r2SCAN+rVV10 run on hydroxylated h-La2O3(0001) with 10.0 OH nm⁻², reaction O-H* + MoCl5 → O-MoCl4* + HCl at a full inhibitor layer of aniline (bound by aniline + OH* → C6H6N* + H2O; 3.3 per nm²), less one molecule per cell,, surface cell area 1.20 nm² (remark: not checked against measurements; other bonds change too; the slab has a lower form; the surface has many forms, and lower ones may exist) finished: reaction energy (from the separated reactants to the separated products) = -1.94 eV
transition-state theory on optB88-vdW//r2SCAN+rVV10 run on Mo(110), with half a layer of O in threefold hollows (2×1), reaction MoO2Cl2 → MoOCl2* + O* at a full inhibitor layer of aniline (bound by aniline → C6H6N* + ½ H2; 3.9 per nm²), 1.82 nm² cell, gas at 10 Pa (remark: not checked against measurements; from a constrained structure, not a true saddle; the product can fall back, so it assumes a further step that takes 1 s; the top may be a constrained point on the way into the layer; with estimated vibrations) finished: log10 of the net rate per site in s⁻¹, ignoring competing reactions (250 °C) = -13.7, log10 of the net rate per site in s⁻¹, ignoring competing reactions (400 °C) = -13.8, log10 of the net rate per site in s⁻¹, ignoring competing reactions (550 °C) = -13.7
rev-vdW-DF2//r2SCAN+rVV10 run on amorphous HfO2 with 6.7×10¹⁴ OH/cm², reaction acetone → acetone* (bound by its C and its O), surface cell area 1.19 nm² (remark: not checked against measurements; one patch of a glass that a learned potential made) finished: reaction energy (from the separated reactants to the adsorbed products) = -0.40 eV
transition-state theory on rev-vdW-DF2//r2SCAN+rVV10 run on Cu (111), bare, SiH3(NSi2H6) adsorbed on a full inhibitor layer of butanethiol (bound by BuSH → C4H9S* + ½ H2; 6.1 per nm²), less one molecule per cell,, surface cell area 1.48 nm² (remark: not checked against measurements; with estimated vibrations) finished: log10 of the rate constant of molecular desorption in s⁻¹ (150 °C) = 12.5